Computed values

| Formula | Space group | experimental value | Functional | Energy of formation [eV per atom] |
|---|---|---|---|---|
| mercury(II) telluride (HgTe) | Cmce | HgTe (F-43m): formation enthalpy -7.6 kcal/mol (298 K) | r2SCAN+rVV10 | -0.1 |
| La2Fe2Si2C | C2/m | - | r²SCAN | -0.5 |